Within r²SCAN+SOC, Be2Zn3S3Te2 (R3m, rhombohedral) is found to have a calculated smallest direct gap of 0.783 eV.
Within PET-OMat-S (machine-learned potential), Cr8Ir (I4/mmm) is found to have an E_form of 0.0 eV/atom.
Within TASK, SnSSe (P63mc, hexagonal) is found to have an electron band mass of 0.38 mₑ.
Mg3Zn5S6Te2 (P3m1, trigonal) was studied in DFT-HSE06, where its calculated VBM–CBM gap equals 1.4 eV.